r2SCAN predicts that Li2Ti2VN5 (space group Cmc21) has a calculated band gap of 0.31 eV. r2SCAN+U fit to orders predicts that GaFe3O6 (space group No. 33) (transition: Curie) has a MFA Curie temperature from a fit to different magnetic orderings of 684 K, a Curie–Weiss temperature ΘCW from exchange parameters fitted to magnetic orderings of -798 K, a magnon band width W_mag (fit to spin configurations) of 100 meV and a spin-wave stiffness constant from a fit to the energies of magnetic configurations of 174 meV Å². r2SCAN+U+rVV10 predicts that Mn2Sr4NCl9 (space group No. 113) has an incompressibility of 43 GPa. r2SCAN predicts that FeCaN2 (space group No. 43) has a formation energy of -0.56 eV per atom.